Compound	Symmetry	System	Method	Result
ThHg2	-	(11-20) film, about 7 Å thick, with In for the outermost Hg	r²SCAN+SOC	electronic DOS in a window of about ±0.2 eV centered on the Fermi energy 0.941 states/eV per atom
orthorhombic In2Al3As5 (indium aluminum arsenide)	#44	-	DFT-PBEsol	electron band mass 0.07 m_0